## H interstitial defect in the vicinity of the orthorhombic Hf<sub>0.5</sub>Zr<sub>0.5</sub>O<sub>2</sub>(100)/a-SiO<sub>2</sub> interface, 1.8 Å into the amorphous SiO2 from interface 1, bonded to 1 O at charge +1, bonded to 1 Si at charge -1, Fermi level at the VBM of orthorhombic Hf0.5Zr0.5O2, against H2 molecules
HSE06 results
remark: one site in one model; not checked against measurements
formation energy, charge state +1: -3.39 eV
formation energy, charge state -1: 4.00 eV

## Ni(CO) on the Si-terminated (111) surface of NiSi<sub>2</sub> precovered with 15.6 Ni/nm², periodic surface cell of 1.15 square nanometres
RPBE//rev-vdW-DF2 results
remark: the same calculation in rev-vdW-DF2 missed its lab check on clean surfaces
formation energy relative to Ni(s), CH<sub>4</sub>(g), H<sub>2</sub>O(g) and H<sub>2</sub>(g): 1.62 eV
ΔE<sub>ads</sub> relative to the clean surface (positive = weaker adsorption): 0.56 eV

## near-interface Si vacancy in Si<sub>2</sub>N<sub>2</sub>O/Si(001), on the Si side, 3.5 Å from interface 1, site with 4 Si nearest neighbors, Fermi level at the Si valence band maximum, Si reservoir
HSE06 results
remark: one site in one model; a broken-symmetry spin state; not checked against measurements
formation energy, charge state +1: 4.23 eV
formation energy, charge state 0: 4.29 eV

## OsAl in Pm-3m, neutral Os vacancy
optB86b-vdW on r²SCAN geometries results
remark: not checked against measurements
formation energy relative to bulk Os: 1.36 eV

## interface-adjacent H interstitial in the SiO<sub>2</sub>/GaN(1-100) heterostructure, 0.1 Å into the amorphous SiO2 from interface 1, bonded to 1 N at charge +1, bonded to 1 N at charge -1, Fermi level at the VBM of GaN, against H2 molecules
r²SCAN results
remark: one site in one model; the H stays a proton, with its electrons on the stack's own atoms; not checked against measurements
formation energy, charge state 0: 0.97 eV
formation energy, charge state -1: 3.34 eV

## O_i near the a-Al<sub>2</sub>O<sub>3</sub>/a-In<sub>3</sub>GaZn<sub>2</sub>O<sub>8</sub> interface, 2.3 Å into the amorphous Al2O3 from interface 1, bonded to 2 O at charge +2, bonded to 1 Al + 1 In + 1 Zn at charge -2, Fermi level at the VBM of amorphous In3GaZn2O8, against O2 molecules
HISS results
remark: one site in one model; its depth differs with its charge; not checked against measurements
formation energy, charge state +1: -0.13 eV
formation energy, charge state -1: 3.68 eV
formation energy, charge state -2: 6.15 eV

## AlCl3F* on Al3Ta(110) (Al-terminated) with 8.6 F per nm² pre-adsorbed, in-plane cell area 1.4 nm²
RPBE//rev-vdW-DF2 results
remark: the same calculation in rev-vdW-DF2 missed its lab check on clean surfaces; the surface itself rearranges; an adsorbed state may be short-lived
formation energy relative to Al(s), HCl(g), HF(g) and H<sub>2</sub>(g): -5.40 eV

## HCO/Ru(10-15) precovered with dmpd at a density of 1.2 nm⁻², 1.69 nm² cell, dmpd: 2,4-dimethylpentadienyl
RPBE//rev-vdW-DF2 results
remark: the same calculation in rev-vdW-DF2 missed its lab check on clean surfaces
ΔE<sub>form</sub> with CH<sub>4</sub>, H<sub>2</sub>O and H<sub>2</sub> gases as the energy reference: 1.50 eV

## NH<sub>2</sub>NH on Rh(111) with 1.9 preadsorbed MeCp ligands per nm², periodic surface cell of 1.57 square nanometres
optB88-vdW//rev-vdW-DF2 results
remark: the same calculation in rev-vdW-DF2 missed its lab check on clean surfaces
formation energy relative to NH<sub>3</sub>(g) and H<sub>2</sub>(g): 0.82 eV

## Zr(MeCp)(CH3) adsorbed on Si-terminated ZrSi2(021) (axes c < a < b)
RPBE//rev-vdW-DF2 results
remark: the same calculation in rev-vdW-DF2 missed its lab check
formation energy w.r.t. Zr(s) + CH<sub>4</sub>(g) + H<sub>2</sub>(g): 5.99 eV

## SiH<sub>3</sub>SiHSiH<sub>3</sub> adsorbed on Si-terminated PtSi(011) (axes b < a < c) with 6.3 Cl per nm² adsorbed beforehand, periodic surface cell of 1.58 square nanometres
RPBE//rev-vdW-DF2 results
remark: the same calculation in rev-vdW-DF2 missed its lab check on clean surfaces
formation energy relative to SiH<sub>4</sub>(g) and H<sub>2</sub>(g): 1.62 eV
ΔE<sub>ads</sub> relative to the clean surface (positive = weaker adsorption): 1.98 eV

## Co(cyclo[C(CHCH3)CHCHCHCH])(EtCp) adsorbed on Co/Si-terminated CoSi2(110)
rev-vdW-DF2 results
remark: this method missed its lab check
formation energy w.r.t. Co(s) + CH<sub>4</sub>(g) + H<sub>2</sub>(g): 13.15 eV

## F on O's site in amorphous In-Ga-Zn oxide (In:Ga:Zn = 1:2:1), at an O site originally bonded to Ga at 1.95 Å, Ga at 1.98 Å, Zn at 2.03 Å, In at 2.16 Å, Fermi level at the conduction band minimum, against ½F2 and ½O2
HSE06 (relaxed in HSE06) results
remark: a learned potential made the glass; not checked against measurements; one site in one model
formation energy of the defect in the +1 charge state: -0.94 eV

## chlorine-on-oxygen substitutional defect in amorphous indium-gallium-zinc oxide (In:Ga:Zn molar ratio of 4:1:1), O site initially coordinated by four In (2.12, 2.15, 2.17, 2.20 Å), Fermi level at the CBM, chemical potentials from ½Cl<sub>2</sub> and ½O<sub>2</sub>
HSE06 results
remark: a learned potential made the glass; not checked against measurements; one site in one model; includes a lasting rearrangement of the glass
formation energy of the defect in the +1 charge state: 1.55 eV

## Cp adsorbed on Si-terminated TaSi2(10-12) precovered with 15.7 Si per nm², periodic surface cell of 1.53 square nanometres
rev-vdW-DF2 results
remark: this method missed its lab check on clean surfaces; the layer has a lower arrangement that the search missed; the layer is metastable
formation energy relative to CH<sub>4</sub>(g) and H<sub>2</sub>(g): 4.62 eV
ΔE<sub>ads</sub> relative to the clean surface (positive = weaker adsorption): -0.57 eV

## N on O's site near the interface of amorphous Al2O3 on amorphous InGaZnO4, 6.6 Å into the amorphous InGaZnO4 from interface 2, at a site bonded to 2 Ga + 1 In + 1 Zn, Fermi level at the VBM of amorphous InGaZnO4, against N2 molecules and O2 molecules
HISS results
remark: one site in one model; includes a wider rearrangement of the stack; not checked against measurements
formation energy, charge state -1: 6.30 eV

## SiH<sub>3</sub> on the Si-terminated (110) surface of Mo<sub>3</sub>Si precovered with 4.4 Cl/nm², periodic surface cell of 1.35 square nanometres
RPBE//rev-vdW-DF2 results
remark: the same calculation in rev-vdW-DF2 missed its lab check on clean surfaces
formation energy relative to SiH<sub>4</sub>(g) and H<sub>2</sub>(g): -0.79 eV
ΔE<sub>ads</sub> relative to the clean surface (positive = weaker adsorption): -0.11 eV

## O-vacancy defect close to the Al<sub>2</sub>O<sub>3</sub>-on-In<sub>0.5</sub>Ga<sub>0.5</sub>As(001) interface (In<sub>0.5</sub>Ga<sub>0.5</sub>As termination: As), 3.6 Å into the amorphous Al2O3 from interface 2, the lower As-terminated (001) face of In0.5Ga0.5As against Al2O3, at a site bonded to 3 Al, Fermi level at the VBM of In0.5Ga0.5As, against O2 molecules
r²SCAN results
remark: one site in one model; includes a wider rearrangement of the stack; not checked against measurements
formation energy, charge state +1: 6.65 eV

## As-for-Ga substitution near the interface of Al<sub>2</sub>O<sub>3</sub> with As-terminated GaAs(001), 2.5 Å into the GaAs from interface 2, the lower As-terminated (001) face of GaAs against Al2O3, at a site bonded to 4 As, Fermi level at the VBM of GaAs, against grey As and α-Ga
HISS results
remark: one site in one model; a hybrid's energy for a metal is a doubtful reference; not checked against measurements
formation energy, charge state +2: 1.27 eV
formation energy, charge state +1: 1.55 eV
formation energy, charge state 0: 1.91 eV

## atomic H adsorbed on Mo(321) precovered with 12.6 NH per nm², 1.11 nm² cell
rev-vdW-DF2 results
remark: this method missed its lab check on clean surfaces
energy of formation from H<sub>2</sub>(g): -0.68 eV
ΔE<sub>ads</sub> relative to the clean surface (positive = weaker adsorption): 0.08 eV

## F on O's site in amorphous In-Ga oxide (In:Ga = 1:1), at an O site originally bonded to Ga at 1.84 Å, Ga at 1.84 Å, In at 2.18 Å, Fermi level at the conduction band minimum, against ½F2 and ½O2
HSE06 results
remark: a learned potential made the glass; not checked against measurements; one site in one model; includes a lasting rearrangement of the glass
formation energy of the defect in the +1 charge state: -0.38 eV

## In_i near the a-HfO<sub>2</sub>/a-In<sub>3</sub>GaZn<sub>2</sub>O<sub>8</sub> interface, 2.3 Å into the amorphous In3GaZn2O8 from interface 1, bonded to 5 O at charge +3, bonded to 1 In + 4 O at charge +1, Fermi level at the VBM of amorphous In3GaZn2O8, against tetragonal In
HISS results
remark: one site in one model; includes a wider rearrangement of the stack; a hybrid's energy for a metal is a doubtful reference; not checked against measurements
formation energy, charge state +3: -7.46 eV
formation energy, charge state +1: -1.54 eV

## cyclo[C(CH2CH3)(SiI)CHCHCHCH] adsorbed on Ni/Si-terminated NiSi(010) (axes b < a < c)
RPBE//rev-vdW-DF2 results
remark: the same calculation in rev-vdW-DF2 missed its lab check; some starts fell apart, so it may be short-lived
ΔE<sub>f</sub> [CH<sub>4</sub>(g)/SiH<sub>4</sub>(g)/HI(g)/H<sub>2</sub>(g) reference]: 6.69 eV

## Cp adsorbed on Al-terminated Ni2Al3(10-11)
RPBE//rev-vdW-DF2 results
remark: the same calculation in rev-vdW-DF2 missed its lab check
formation energy relative to CH<sub>4</sub>(g) and H<sub>2</sub>(g): 5.74 eV